* an O vacancy near the interface of monoclinic HfO2(001) on amorphous SiO2, 2.2 Å into the amorphous SiO2 from interface 1, total charge 0, reaction: Si-Si + H2 → Si-H + H-Si: HSE (remark: one path at one site in one model; an end point may not be fully relaxed; may include a change elsewhere in the stack; not checked against measurements) EIS − E(site⁰) − E(H2, gas) 0.02 eV
* an isolated pair of neutral Mn and Tc atoms, lowest electronic state found, head-on collision, by centre-of-mass energy: scalar-relativistic ωB97M-V (remark: not checked against measurements) r_min(E = 1 eV) 1.872 Å, r_min(E = 3 eV) 1.600 Å, r_min(E = 10 eV) 1.395 Å, r_min(E = 30 eV) 1.216 Å, r_min(E = 100 eV) 0.996 Å, r_min(E = 300 eV) 0.796 Å
* hydroxylated α-Al2O3(0001), with 15.3 bridging OH per nm², band of the bend of OH bonded to two Al (the 3rd highest in wavenumber of 4 such; 2 modes per cell) at the reacting site before the step O-H* + SiMe3Cl → O-SiMe3* + HCl, 1.4 nm² cell: rev-vdW-DF2 (remark: not checked against measurements; less sure, as it couples to atoms that were held) infrared band strength per cell for out-of-plane polarisation 4.2 km/mol
* Mo(Si) Σ3 (111)/[1-10] symmetric tilt grain boundary, bcc Mo host with Si at the boundary, segregation site: most open Mo, boundary area per solute atom = 0.69 nm²: r²SCAN (remark: this method missed its lab check) E_seg relative to a substitutional site in bulk Mo (negative if bound) -0.09 eV
* C15 ScIr2 (Fd-3m), r2SCAN structure: GGA-PBEsol (remark: the lattice has imaginary phonons at 295 K in one or more functionals) resistivity–mean free path product, constant-λ approximation 19.8 ×10⁻¹⁶ Ω m²
* single Co atom on unsupported graphene with a six-carbon hole (one ring) functionalized with H, one per rim atom on all 6 rim atoms, at the energy maximum along the penetration reaction coordinate: r2SCAN+rVV10 distance of the atom from the monolayer mid-plane 0.33 Å, QB(Co) 0.53 e, Co magnetic moment (Hirshfeld) 1.54 μB, total magnetic moment 1 μB, nearest-neighbour Co–H distance 1.74 Å, nearest-neighbour Co–C distance 1.90 Å
* tetragonal (P42/nmc) Hf0.5Zr0.5O2 with La on 6.25% of the cation sites and compensating vacancies on 1.56% of the O sites, clamped to the polar phase's (111) plane at -2% biaxial strain, in its own lowest orientation, one quasi-random Hf15Zr15La2O63 cell: r2SCAN+rVV10 (remark: this method missed its lab check; the tetragonal cell is distorted, and is tetragonal only on average) average clamped static dielectric constant 27.5, clamped static out-of-plane κ for a fourfold axis about 55° to the film normal 26.5, lowest principal static dielectric constant at constant strain 19.5, intermediate principal value of the clamped static dielectric tensor 29.3, highest principal component of the static clamped-strain permittivity 33.6
* amorphous In-Ga-Zn-O (In:Ga:Zn = 5:1:6), O atom (bonded to 2 In and 2 Zn; 3.09 Å from the defect) at an O vacancy (charge 0; the missing O was bonded to 2 In and 2 Zn; nearest metals In at 1.4 Å, Zn at 2.2 Å, Zn at 2.6 Å, Zn at 2.6 Å and In at 2.7 Å): r²SCAN (remark: not checked against measurements; a learned potential made the glass; with the core hole its sign may differ) initial-state contribution to the O 1s binding energy shift from the average over O atoms in the defect-free film 0.33 eV, initial-state O 1s core-level binding energy shift relative to the same atom in the defect-free structure 0.13 eV